DFT results

r2SCAN predicts that NaNbO3 [Fd-3m] has a computed electronic band gap of 3.12 eV. Measurements on NaNbO3 (perovskite, Pbcm) find a band gap of 3.3 eV. r2SCAN predicts that YSi2 [Cmcm, no. 63] has a bulk modulus B of 87 GPa. r²SCAN+rVV10 predicts that the (100) facet of RbAgF4 [I4/mcm, no. 140] has a surface energy σ of 0.27 J/m². r2SCAN gives MoFe3B4 [Pmmn, no. 59] a volume per atom of 8.7 Å3/atom. r2SCAN predicts that the (0001) surface of RbNbO2 [P63/mmc] has a surface energy σ of 0.16 J/m². r²SCAN+rVV10 gives NaTi5O4 [R-3m, no. 166] a crystal density of 4.73 g/cm³, a decomposition energy ΔEd (compound minus competing phases) of 74 meV per atom, a cohesive energy of 5.97 eV atom⁻¹ and a D(EF) of 0.39 per eV per atom. the study of adsorption in HSE06+D4 (starting from r²SCAN's structures) predicts that the (0001) facet of Pt3In2 [P63/mmc, no. 194] has a H adsorption energy (HSE06+D4) of -0.75 eV, a S adsorption energy (HSE06+D4) of -0.68 eV and a ΔE_H* − ΔE_S* at the HSE06-D4 level of -0.08 eV. HSE06, as a correction to r²SCAN+rVV10 gives the (10-1) facet of Cs2BeI4 [P21/m, no. 11] (remark: edges about 0.8 eV deeper on a face of like energy) a HSE06 ionization potential of 5.69 eV and an electron affinity χ calculated with HSE06 of 0.72 eV. r²SCAN+rVV10 gives the (01-15) facet of PtSnI6 [R-3, no. 148] a surface energy σ of 0.26 J/m². r2SCAN predicts that Ti3H5O [P-3m1, no. 164] has a G-modulus of 39 GPa and an elastic modulus of 101 GPa. r2SCAN predicts that TlPt2Se3 [P-3m1, no. 164] has a formation energy from the elements of -0.53 eV atom⁻¹. r2SCAN predicts that CsYScThTe2 [P4mm, no. 99] has a volume per atom of 32.2 Å3/atom.